1. BaSiTe3 (P-1): r2SCAN+rVV10 calculated least direct gap with spin-orbit coupling 1.10 eV
2. ZnSb2H4F16 (#2): r2SCAN+rVV10 calculated least direct gap with spin-orbit coupling 5.49 eV
3. Li3YBi2S6 (C2/m): r2SCAN calculated least direct gap with spin-orbit coupling 2.04 eV
4. CsLiSnCl4 (P21/m): r2SCAN+rVV10 calculated least direct gap with spin-orbit coupling 3.38 eV
5. K2LiIrH6 (#164): r2SCAN calculated least direct gap with spin-orbit coupling 3.46 eV
6. Na4AlSbO6 (#5): r2SCAN calculated least direct gap with spin-orbit coupling 4.16 eV
7. Na2Tl2OBr2 (#139): r2SCAN+rVV10 calculated least direct gap with spin-orbit coupling 2.55 eV
8. Ba3Pb2Cl10 (#166): r2SCAN+rVV10 calculated least direct gap with spin-orbit coupling 3.50 eV
9. ZnSnSbP (#24): r2SCAN+rVV10 calculated least direct gap with spin-orbit coupling 0.06 eV
10. KBa2AcF8 (#119): r2SCAN calculated least direct gap with spin-orbit coupling 7.34 eV
11. NaAcTe2O8 (#82): r2SCAN calculated least direct gap with spin-orbit coupling 3.08 eV
12. Sn3Se2I2 (#12): r2SCAN+rVV10 calculated least direct gap with spin-orbit coupling 0.60 eV
13. indium tantalate (InTaO4) (#65): r2SCAN calculated least direct gap with spin-orbit coupling 3.05 eV
14. Rb2BiF7 (#15): r2SCAN calculated least direct gap with spin-orbit coupling 2.94 eV
15. K3Mg2HgF9 (#164): r2SCAN calculated least direct gap with spin-orbit coupling 4.10 eV
16. BaSrPb2Br8 (Pmmm): r2SCAN+rVV10 calculated least direct gap with spin-orbit coupling 2.60 eV